MoCr, (110) film, about 10 Å thick, with Fe for the outermost Cr
functional: v2-sregTM
remark: doubtful
magnetic moment per atom: 0.23 Bohr magnetons per atom

BaMn2Ge2 (I4/mmm), (101) surface, 7.7 Å film
functional: HSE06
magnetic moment per atom: 1.20 Bohr magnetons per atom

GdSn2 (010) (Cmcm), 8.1 Å slab
functional: r²SCAN
magnetic moment per atom: 2.40 Bohr magnetons per atom

HfO4V (001) (P2_1/c), 9.7 Å slab
functional: r²SCAN
magnetic moment per atom: 0.17 Bohr magnetons per atom

CmCl3 (P6_3/m)
functional: HSE06
magnetic moment per atom: 1.75 Bohr magnetons per atom

Cu2MnSiS4 (I-42m), (100) surface, 13.2 Å film
functional: WC
magnetic moment per atom: 0.62 Bohr magnetons per atom

Co4Ni (Immm)
functional: PBEsol+SOC
magnetic moment per atom: 1.41 Bohr magnetons per atom

IrSi3U (100) (I4mm), 6.2 Å slab
functional: LDA
magnetic moment per atom: 0.41 Bohr magnetons per atom

MnPdTe2 (R3m), atomically thin sheet, 2 layers thick
functional: r²SCAN+rVV10
magnetic moment per atom: 0.96 Bohr magnetons per atom

Pt5TiV4 (110) (P4/mmm), 5.7 Å slab
functional: r²SCAN
remark: doubtful
magnetic moment per atom: 0.98 Bohr magnetons per atom

F6MoNa (Fm-3m)
functional: PBEsol
magnetic moment per atom: 0.12 Bohr magnetons per atom

Pd5Ni (R32)
functional: r²SCAN+rVV10
magnetic moment per atom: 0.45 Bohr magnetons per atom